First-principles data

[DFT-r2SCAN] AlGa3N4 (P3m1), -1.5% uniaxial strain along [11-20]: hole mass (harmonic mean over directions) = 0.554 m_e, energy relative to the unstrained cell = 2.461 meV/atom, uniaxial stress, positive in tension = -4.816 GPa
[DFT-PBEsol] Ga2AlN3 (P3m1), +1.5% biaxial strain in the (0001) plane: hole mass (harmonic mean over directions) = 0.542 m_e, energy relative to the unstrained cell = 6.467 meV/atom, mean in-plane stress, positive in tension = 6.224 GPa
[PW91] C₄SiSn₃ (P4̄3m), +1% biaxial strain in the (001) plane: hole mass (harmonic mean over directions) = 0.508 m_e
[GLLB-SC] ReS₄V, 2D form, -2% biaxial strain in its plane (remark: doubtful): hole mass (harmonic mean over directions) = 1.598 m_e
[DFT-PBEsol] PtSe₂, 2D form (remark: doubtful): hole mass (harmonic mean over directions) = 6.022 m_e
[DFT-r2SCAN] AlBiO₆Sr₂ (Fm3̄m), at 9 GPa (remark: doubtful): hole mass (harmonic mean over directions) = 0.942 m_e
[DFT-PBEsol] CdGa₂MgO₈Sc₂ (Pm) (remark: doubtful): hole mass (harmonic mean over directions) = 1.786 m_e
[BLYP] GeO₆Si₂ (C222) (remark: doubtful): hole mass (harmonic mean over directions) = 3.040 m_e
[TPSS] C₆Si₅Sn (P3m1), -1.6% biaxial strain in the (0001) plane: hole mass (harmonic mean over directions) = 0.588 m_e
[rev-vdW-DF2] BaSnO2 (Pma2): hole mass (harmonic mean over directions) = 0.590 m_e
[PBEsol+D3] AlIn₂N₃ (P3m1): hole mass (harmonic mean over directions) = 0.244 m_e
[DFT-PBEsol] Cu₂GaInO₄ (P3̄m1) (remark: doubtful): hole mass (harmonic mean over directions) = 3.052 m_e